Computed values

Li7Sn3Te3I7 (space group P4/mmm) was studied in r²SCAN+rVV10, where its ρ_calc equals 4.80 g/cm3, its signed distance to the hull of all other phases (positive above) equals 29 meV per atom and its E_coh equals 2.98 eV/atom.
Within PBE, LiHSe (space group R-3) is found to have a ρ_calc of 2.07 g/cm3, a signed distance to the hull of all other phases (positive above) of 12 meV per atom and an E_coh of 2.80 eV/atom.
Within PBE, MgBe2N2 (space group P-3m1) is found to have a ρ_calc of 3.03 g/cm3, a signed distance to the hull of all other phases (positive above) of -81 meV per atom and an E_coh of 4.93 eV/atom.
Y2ZnGe (space group Amm2) was studied in r2SCAN, where its ρ_calc equals 5.63 g/cm3, its signed distance to the hull of all other phases (positive above) equals 28 meV per atom, its E_coh equals 4.14 eV/atom and its DOS(E_F) equals 0.50 per eV per atom.